{"formula": "SrCaTe2", "sg": "R3m", "xc": "GLLB-SC", "calculated Eg^dir [eV]": 4.214}
{"formula": "Na₃ScP₂O₈", "sg": "C2/m", "xc": "HSE", "calculated band-gap energy [eV]": 6.34}
{"formula": "KAlC2O6", "sg": "R-3", "xc": "GGA-PBEsol", "ΔEf [eV/atom]": -2.04}
{"formula": "TiMnRhSn", "sg": "F4̄3m", "xc": "r²SCAN", "ΔEf [eV/atom]": -0.41}
{"formula": "Ta₂CrFe", "sg": "P4/mmm", "xc": "r²SCAN", "lowest optical phonon frequency at Γ (imaginary shown as negative) [cm-1]": 97.87}
{"formula": "Sn₃Se₄Te₂", "sg": "P3m1", "case": "at 1 GPa", "xc": "r2SCAN+D3(BJ)-ATM+SOC", "average volume per atom [Å³ per atom]": 27.5}
{"formula": "alpha-bismuth(III) oxide", "sg": "P2₁/c", "case": "-0.8% biaxial strain in the (001) plane", "xc": "CHGNet 0.3.0+D3(BJ) (machine-learned potential)", "remark": "doubtful: it relaxed to a cell whose proportions differ from the given one's by over 8%", "elastic strain energy [meV per atom]": 0.628, "mean in-plane normal stress in the tension-positive convention [GPa]": -0.758}
{"formula": "Y2IrGa3", "sg": "Cm", "xc": "HSE", "calculated band-gap energy [eV]": 0.00}